First-principles data

RhPtNiAl3 intermetallic (P4mm) / PET-OMAD-S (machine-learned potential) / shear modulus (Hill average): 56.50 GPa / Young's modulus (Hill average): 153.2 GPa / elastic constant C11: 222.5 GPa / elastic constant C12: 147.0 GPa / elastic constant C13: 165.2 GPa / elastic constant C33: 194.3 GPa
gold copper indium oxide (AuCuIn2O4) (P-6m2) / DFT-PBEsol / shear modulus (Hill average): 35.61 GPa / Young's modulus (Hill average): 98.24 GPa / elastic constant C11: 176.4 GPa / elastic constant C12: 80.00 GPa / elastic constant C13: 111.5 GPa / elastic constant C33: 339.5 GPa
beryllium copper gallium selenide (BeCuGaSe3) (Cm) / DFT-PBEsol / shear modulus (Hill average): 36.39 GPa / Young's modulus (Hill average): 93.68 GPa / Poisson's ratio (Hill average): 0.287 / longitudinal speed of sound in a polycrystal: 4.798 km/s / transverse speed of sound in a polycrystal: 2.622 km/s
La3Au3SbAs2H3 (R3) / DFT-PBEsol / shear modulus (Hill average): 46.49 GPa / Young's modulus (Hill average): 118.1 GPa / highest zone-centre vibration of the computed cell: 1259 cm⁻¹ / energy of mixing from LaAuAsH and LaAuSbH in the P3m1 structure: 3.578 meV/atom / Poisson's ratio (Hill average): 0.270 / longitudinal speed of sound in a polycrystal: 3.950 km/s
Ba3SrCl4Br4 (I4mm) / PET-OMAD-S (machine-learned potential) / shear modulus (Hill average): 10.74 GPa / Young's modulus (Hill average): 28.84 GPa / highest zone-centre vibration of the computed cell: 166.8 cm⁻¹ / energy of mixing from SrClBr and BaClBr in the P4/nmm structure: 3.685 meV/atom / Poisson's ratio (Hill average): 0.343 / longitudinal speed of sound in a polycrystal: 3.344 km/s
TiSiC2 (Pmc2_1) / SevenNet-0 (machine-learned potential) (remark: doubtful: the cell is unstable against strain in DFT) / shear modulus (Hill average): 41.43 GPa / Young's modulus (Hill average): 114.3 GPa / Poisson's ratio (Hill average): 0.379 / longitudinal speed of sound in a polycrystal: 7.705 km/s / transverse speed of sound in a polycrystal: 3.398 km/s / elastic Debye temperature: 505.0 K
TlAlPAs (Cc) / PET-OMat-S (machine-learned potential) / shear modulus (Hill average): 30.84 GPa / Young's modulus (Hill average): 78.30 GPa / Poisson's ratio (Hill average): 0.270 / longitudinal speed of sound in a polycrystal: 4.231 km/s / transverse speed of sound in a polycrystal: 2.376 km/s / elastic Debye temperature: 267.0 K
Cd4BeSeTe4 (I-4m2) / PET-OMAD-S (machine-learned potential) / shear modulus (Hill average): 16.59 GPa / Young's modulus (Hill average): 44.38 GPa / elastic constant C11: 70.57 GPa / elastic constant C12: 25.25 GPa / elastic constant C13: 38.84 GPa / elastic constant C33: 62.78 GPa
Cd2SnSiBi4 (I-42m) / MACE-MPA-0 (machine-learned potential) / shear modulus (Hill average): 5.67 GPa / Young's modulus (Hill average): 15.99 GPa / elastic constant C11: 35.50 GPa / elastic constant C12: 25.56 GPa / elastic constant C13: 27.12 GPa / elastic constant C33: 35.07 GPa
RuAl7 intermetallic (Pmmm) / PET-OMAD-S (machine-learned potential) / shear modulus (Hill average): 45.20 GPa / Young's modulus (Hill average): 118.3 GPa / Poisson's ratio (Hill average): 0.308 / longitudinal speed of sound in a polycrystal: 6.424 km/s / transverse speed of sound in a polycrystal: 3.382 km/s / elastic Debye temperature: 454.2 K
CaHfPt2Sn intermetallic (I-4m2) / PET-OMat-S (machine-learned potential) / shear modulus (Hill average): 22.73 GPa / Young's modulus (Hill average): 63.52 GPa / elastic constant C11: 112.4 GPa / elastic constant C12: 88.86 GPa / elastic constant C13: 95.04 GPa / elastic constant C33: 167.2 GPa
Ca2Pt5AuAl4 intermetallic (Cmmm) / DFT-PBEsol / shear modulus (Hill average): 68.47 GPa / Young's modulus (Hill average): 176.4 GPa / highest zone-centre vibration of the computed cell: 424.9 cm⁻¹ / Poisson's ratio (Hill average): 0.288 / longitudinal speed of sound in a polycrystal: 4.648 km/s / transverse speed of sound in a polycrystal: 2.535 km/s
Hf2Cu2Si2AsP (P4mm) / PET-OMat-S (machine-learned potential) / shear modulus (Hill average): 69.07 GPa / Young's modulus (Hill average): 176.0 GPa / elastic constant C11: 241.0 GPa / elastic constant C12: 86.95 GPa / elastic constant C13: 92.03 GPa / elastic constant C33: 162.7 GPa
CsRbCu4V2S8 (Pm) / DFT-PBEsol / shear modulus (Hill average): 11.83 GPa / Young's modulus (Hill average): 30.59 GPa / highest zone-centre vibration of the computed cell: 484.4 cm⁻¹ / energy of mixing from RbCu2VS4 and CsCu2VS4 in the Ama2 structure: 0.929 meV/atom / Poisson's ratio (Hill average): 0.292 / longitudinal speed of sound in a polycrystal: 3.254 km/s
cesium telluride (Cs2Te5) (C2/m) / PET-OMat-S (machine-learned potential) / shear modulus (Hill average): 4.96 GPa / Young's modulus (Hill average): 12.72 GPa / Poisson's ratio (Hill average): 0.282 / longitudinal speed of sound in a polycrystal: 1.852 km/s / transverse speed of sound in a polycrystal: 1.021 km/s / elastic Debye temperature: 95.20 K
In2Ga2PSbN2 (Pm) / PET-OMat-S (machine-learned potential) / shear modulus (Hill average): 38.75 GPa / Young's modulus (Hill average): 99.13 GPa / highest zone-centre vibration of the computed cell: 490.9 cm⁻¹ / Poisson's ratio (Hill average): 0.279 / longitudinal speed of sound in a polycrystal: 4.679 km/s / transverse speed of sound in a polycrystal: 2.590 km/s
AgHg2InTe3Se (Cm) / DFT-PBEsol / shear modulus (Hill average): 14.16 GPa / Young's modulus (Hill average): 38.45 GPa / highest zone-centre vibration of the computed cell: 186.4 cm⁻¹ / energy of mixing from AgHg2InSe4 and AgHg2InTe4 in the I-42m structure: 5.263 meV/atom / Poisson's ratio (Hill average): 0.358 / longitudinal speed of sound in a polycrystal: 3.025 km/s
MgTiAuPd intermetallic (F-43m) / PET-MAD-S 1.6 (machine-learned potential) / shear modulus (Hill average): 33.76 GPa / Young's modulus (Hill average): 91.32 GPa / elastic constant C11: 122.8 GPa / elastic constant C12: 93.50 GPa / elastic constant C44: 58.34 GPa / Poisson's ratio (Hill average): 0.353
cesium actinium sulfide (CsAcS2) (P6_3/mmc) / SevenNet-l3i5+D3(BJ) (machine-learned potential) / shear modulus (Hill average): 17.88 GPa / Young's modulus (Hill average): 44.82 GPa / elastic constant C11: 51.58 GPa / elastic constant C12: 16.70 GPa / elastic constant C13: 19.86 GPa / elastic constant C33: 57.46 GPa
Bi2Sb2SSeTe4 (Cm) / SevenNet-0+D3(BJ) (machine-learned potential) / shear modulus (Hill average): 10.96 GPa / Young's modulus (Hill average): 30.13 GPa / highest zone-centre vibration of the computed cell: 207.0 cm⁻¹ / energy of mixing from Sb4SSeTe4 and Bi4SSeTe4 in the Cm structure: -0.824 meV/atom / Poisson's ratio (Hill average): 0.375
KBC (P63/mmc) / DFT-PBEsol / shear modulus (Hill average): 101.5 GPa / Young's modulus (Hill average): 239.5 GPa / elastic constant C11: 391.7 GPa / elastic constant C12: 66.37 GPa / elastic constant C13: -1.58 GPa / elastic constant C33: 256.1 GPa
zirconium titanium silicide (ZrTiSi) (P-62m) / PET-OMat-S (machine-learned potential) / shear modulus (Hill average): 70.38 GPa / Young's modulus (Hill average): 178.4 GPa / elastic constant C11: 217.5 GPa / elastic constant C12: 80.80 GPa / elastic constant C13: 95.34 GPa / elastic constant C33: 176.7 GPa
Pb3Ge2Si (Imm2) / PET-MAD-S 1.6 (machine-learned potential) / shear modulus (Hill average): 21.14 GPa / Young's modulus (Hill average): 54.87 GPa / Poisson's ratio (Hill average): 0.297 / longitudinal speed of sound in a polycrystal: 3.224 km/s / transverse speed of sound in a polycrystal: 1.731 km/s / elastic Debye temperature: 182.8 K
potassium sodium iridium hydride (K2NaIrH6) (Fm-3m) / PET-MAD-S 1.6 (machine-learned potential) / shear modulus (Hill average): 19.61 GPa / Young's modulus (Hill average): 48.83 GPa / elastic constant C11: 50.72 GPa / elastic constant C12: 22.55 GPa / elastic constant C44: 24.47 GPa / Poisson's ratio (Hill average): 0.245